DFT results

crystal & symmetry & case & theory & remark & result \\
\hline
HfZrO4 & Pc & Sc–Ta complex (Sc(Hf)–Ta(Hf)), ordered alloy, lowest-energy configuration for each charge state & DD-r2SCAN & not checked against measurements & relaxation volume of the defect with charge +1, electron chemical potential at the VBM -2.8 Å3; V_rel (q = +1, E_F = CBM) -0.6 Å3 \\
wurtzite AlN & - & Hf–vacancy complex (Hf(Al)–V(N)), lowest-energy configuration for each charge state & hybrid DFT (HSE06) & not checked against measurements & defect relaxation volume for q = 0 5.8 Å3; strain derivative of the formation energy in charge state 0 under tensile biaxial strain in the (001) plane -145 meV/%; lowest slope of formation energy vs. tensile strain among defect orientations, uniaxial stress along [100], charge 0 -90 meV/%; strain derivative of the defect formation energy for uniaxial stress along [100] (tensile strain positive), charge state 0, maximum over defect orientations -32 meV/% \\
zinc-blende InP & - & Bi-on-In substitution (Bi(In)), lowest-energy configuration for each charge state & DFT (r2SCAN) & - & relaxation volume of the defect with charge +2, electron chemical potential at the VBM 12.8 Å3; V_rel (q = +2, E_F = CBM) 40.2 Å3; rate of change of the formation energy with equibiaxial tensile strain in (001), charge +2, Fermi level at the top of the valence band -50 meV/%; linear coefficient of E_f(ε) for uniaxial stress in the [110] direction, ε > 0 in tension, charge state +2, ε_F at the VBM -25 meV/% \\
diamond cubic Si & Fd-3m & Au–Cr complex (Au(Si)–Cr(i)), lowest-energy configuration for each charge state & DD-r2SCAN & - & defect relaxation volume for q = 0 9.5 Å3; strain derivative of the formation energy in charge state 0 under tensile biaxial strain in the (001) plane -74 meV/%; lowest slope of formation energy vs. tensile strain among defect orientations, uniaxial stress along [110], charge 0 -69 meV/%; strain derivative of the defect formation energy for uniaxial stress along [110] (tensile strain positive), charge state 0, maximum over defect orientations -1 meV/% \\
Ru2Al3 & I4/mmm & Ar migration by the interstitial mechanism, at the highest saddle for diffusion in three dimensions, Ar next to 4 Al and 2 Ru & DFT (r2SCAN) & rough, from a coarse k-mesh & relaxation volume ΔV_rel 27.7 Å3 \\
argutite (GeO2) & - & Ta interstitial defect (Ta(i)), most stable configuration on the diffusion path & DD-r2SCAN & a rival form or path lies close; not checked against measurements & relaxation volume of the defect with charge +3, electron chemical potential at the VBM 31.3 Å3; V_rel (q = +3, E_F = CBM) 56.4 Å3 \\
m-HfO2 & - & In–Ta complex (In(Hf)–Ta(Hf)), lowest-energy configuration for each charge state & DFT (r2SCAN) & not checked against measurements & defect relaxation volume for q = 0 -0.6 Å3; strain derivative of the formation energy in charge state 0 under tensile biaxial strain in the (001) plane 25 meV/%; slope of defect formation energy vs. axial tensile strain, uniaxial stress in the [100] direction, q = 0 5 meV/% \\
α-quartz SiO2 & P3221 & Ga on Si's site next to interstitial Cu, in its lowest form at each charge & hybrid DFT (HSE06) & not checked against measurements & relaxation volume of the defect with charge +1, electron chemical potential at the VBM 14.1 Å3; V_rel (q = +1, E_F = CBM) 30.9 Å3 \\
ZrSiO4 & I41/amd & F on O's site next to a vacancy of O, in its lowest form at each charge & DD-r2SCAN & not checked against measurements & relaxation volume of the defect with charge -1, electron chemical potential at the VBM 0.0 Å3; V_rel (q = -1, E_F = CBM) -4.3 Å3; rate of change of the formation energy with equibiaxial tensile strain in (001), charge -1, Fermi level at the top of the valence band -4 meV/%; rate of change of the formation energy with uniaxial-stress tensile strain along [100], q = -1, Fermi energy at the valence band edge, lowest value over orientations -22 meV/%; maximum strain derivative of the defect formation energy over orientations, uniaxial tension along [100], charge state -1, Fermi level at the VBM 18 meV/% \\
zinc-blende GaAs & F-43m & vanadium (V, which isn't a vacancy) on Ga's site, in its lowest form at each charge & DFT (r2SCAN) & - & relaxation volume of the defect with charge -1, electron chemical potential at the VBM 3.9 Å3; V_rel (q = -1, E_F = CBM) -13.9 Å3; rate of change of the formation energy with equibiaxial tensile strain in (001), charge -1, Fermi level at the top of the valence band -20 meV/%; rate of change of the formation energy with uniaxial-stress tensile strain along [110], q = -1, Fermi energy at the valence band edge, lowest value over orientations -23 meV/%; maximum strain derivative of the defect formation energy over orientations, uniaxial tension along [110], charge state -1, Fermi level at the VBM 3 meV/% \\
Ta2N & P-31m & V_Ta–C complex, C coordinated to 5 Ta, host N in off-lattice positions & DFT (r2SCAN) & rough, from a coarse k-mesh & relaxation volume ΔV_rel -0.2 Å3 \\
B4 ZnO & - & Pd-on-Zn substitution (Pd(Zn)), lowest-energy configuration for each charge state & HSEsol & not checked against measurements & defect relaxation volume for q = 0 4.9 Å3; strain derivative of the formation energy in charge state 0 under tensile biaxial strain in the (001) plane -87 meV/%; lowest slope of formation energy vs. tensile strain among defect orientations, uniaxial stress along [100], charge 0 -57 meV/%; strain derivative of the defect formation energy for uniaxial stress along [100] (tensile strain positive), charge state 0, maximum over defect orientations -7 meV/% \\
CaF2 & Fm-3m & La–Na complex (La(Ca)–Na(Ca)), lowest-energy configuration for each charge state & DFT (r2SCAN) & not checked against measurements & defect relaxation volume for q = 0 10.7 Å3; lowest (most negative or least positive) strain derivative of the formation energy among defect orientations, (001) biaxial tension, q = 0 -89 meV/%; upper bound over defect orientations of the formation energy change per unit tensile biaxial strain in the (001) plane, defect charge 0 -80 meV/%; lowest slope of formation energy vs. tensile strain among defect orientations, uniaxial stress along [110], charge 0 -24 meV/%; strain derivative of the defect formation energy for uniaxial stress along [110] (tensile strain positive), charge state 0, maximum over defect orientations -18 meV/% \\
HfSiO4 & I41/amd & P–Y complex (P(Si)–Y(Hf)), lowest-energy configuration for each charge state & DFT (r2SCAN) & not checked against measurements & defect relaxation volume for q = 0 6.8 Å3; strain derivative of the formation energy in charge state 0 under tensile biaxial strain in the (001) plane -186 meV/%; slope of defect formation energy vs. axial tensile strain, uniaxial stress in the [100] direction, q = 0 -88 meV/% \\
Al6Re & Cmcm & rearranged defect that replaces one Al with Cl & DFT (r2SCAN) & - & Ω_rel (supercell size: 224 sites) 3.0 Å3; nearest defect atom–Al distance 2.47 Å \\
A-La2O3 & - & Hf–O complex (Hf(La)–O(i)), lowest-energy configuration for each charge state & DFT (r2SCAN) & not checked against measurements & relaxation volume of the defect with charge +1, electron chemical potential at the VBM 3.2 Å3; V_rel (q = +1, E_F = CBM) 3.5 Å3; rate of change of the formation energy with equibiaxial tensile strain in (001), charge +1, Fermi level at the top of the valence band 81 meV/%; rate of change of the formation energy with uniaxial-stress tensile strain along [100], q = +1, Fermi energy at the valence band edge, lowest value over orientations -30 meV/%; maximum strain derivative of the defect formation energy over orientations, uniaxial tension along [100], charge state +1, Fermi level at the VBM 76 meV/% \\
3C-SiC & - & Al–vacancy complex (Al(Si)–V(C)), lowest-energy configuration for each charge state & DFT (r2SCAN) & not checked against measurements & defect relaxation volume for q = 0 1.5 Å3; lowest (most negative or least positive) strain derivative of the formation energy among defect orientations, (001) biaxial tension, q = 0 -67 meV/%; upper bound over defect orientations of the formation energy change per unit tensile biaxial strain in the (001) plane, defect charge 0 48 meV/%; lowest slope of formation energy vs. tensile strain among defect orientations, uniaxial stress along [110], charge 0 -78 meV/%; strain derivative of the defect formation energy for uniaxial stress along [110] (tensile strain positive), charge state 0, maximum over defect orientations 39 meV/% \\
cubic Sc2O3 & - & Ge–vacancy complex (Ge(Sc)–V(Sc)), most stable configuration on the diffusion path & DFT (r2SCAN) & a rival form or path lies close; not checked against measurements & relaxation volume of the defect with charge -2, electron chemical potential at the VBM 1.2 Å3; V_rel (q = -2, E_F = CBM) -1.4 Å3 \\
cuprite Cu2O & - & Na–Zn complex (Na(Cu)–Zn(Cu)), lowest-energy configuration for each charge state & hybrid DFT (HSE06) & not checked against measurements & relaxation volume of the defect with charge -1, electron chemical potential at the VBM 7.9 Å3; V_rel (q = -1, E_F = CBM) 4.1 Å3; minimum dE_f/dε over defect orientations for biaxial tensile strain in the (001) plane, q = -1, E_F at the VBM -23 meV/%; upper bound over defect orientations of the formation energy change per unit tensile biaxial strain in the (001) plane, charge -1, Fermi level at VBM -13 meV/%; rate of change of the formation energy with uniaxial-stress tensile strain along [110], q = -1, Fermi energy at the valence band edge, lowest value over orientations -19 meV/%; maximum strain derivative of the defect formation energy over orientations, uniaxial tension along [110], charge state -1, Fermi level at the VBM 3 meV/% \\
zinc-blende CdTe & F-43m & W on Cd's site, in its lowest form at each charge & DFT (r2SCAN) & not checked against measurements & defect relaxation volume for q = 0 -6.6 Å3; lowest (most negative or least positive) strain derivative of the formation energy among defect orientations, (001) biaxial tension, q = 0 -46 meV/%; upper bound over defect orientations of the formation energy change per unit tensile biaxial strain in the (001) plane, defect charge 0 40 meV/%; lowest slope of formation energy vs. tensile strain among defect orientations, uniaxial stress along [110], charge 0 -23 meV/%; strain derivative of the defect formation energy for uniaxial stress along [110] (tensile strain positive), charge state 0, maximum over defect orientations 20 meV/% \\
cubic BAs & - & Si–vacancy complex (Si(B)–V(B)), lowest-energy configuration for each charge state & DFT (r2SCAN) & the spin is unsure; not checked against measurements & defect relaxation volume for q = 0 11.6 Å3; lowest (most negative or least positive) strain derivative of the formation energy among defect orientations, (001) biaxial tension, q = 0 -196 meV/%; upper bound over defect orientations of the formation energy change per unit tensile biaxial strain in the (001) plane, defect charge 0 -77 meV/%; lowest slope of formation energy vs. tensile strain among defect orientations, uniaxial stress along [110], charge 0 -110 meV/%; strain derivative of the defect formation energy for uniaxial stress along [110] (tensile strain positive), charge state 0, maximum over defect orientations -33 meV/% \\
C-type Y2O3 & - & Ge–Ge complex (Ge(Y)–Ge(Y)), lowest-energy configuration for each charge state & DD-r2SCAN & not checked against measurements & relaxation volume of the defect with charge +2, electron chemical potential at the VBM -21.1 Å3; V_rel (q = +2, E_F = CBM) -11.8 Å3; minimum dE_f/dε over defect orientations for biaxial tensile strain in the (001) plane, q = +2, E_F at the VBM 116 meV/%; upper bound over defect orientations of the formation energy change per unit tensile biaxial strain in the (001) plane, charge +2, Fermi level at VBM 281 meV/%; rate of change of the formation energy with uniaxial-stress tensile strain along [110], q = +2, Fermi energy at the valence band edge, lowest value over orientations -11 meV/%; maximum strain derivative of the defect formation energy over orientations, uniaxial tension along [110], charge state +2, Fermi level at the VBM 127 meV/% \\
m-ZrO2 & - & Y–vacancy complex (Y(Zr)–V(O)), lowest-energy configuration for each charge state & DD-r2SCAN & not checked against measurements & defect relaxation volume for q = 0 4.6 Å3 \\
Pt & Fm-3m & substitutional Rh on the Pt site at the maximum of the generalized stacking fault energy (GSFE) curve for 1/6[11-2] slip on the (111) plane & DFT (r2SCAN) & this method probably overstates the magnetism & V_rel (far from the fault) -1.2 Å3 \\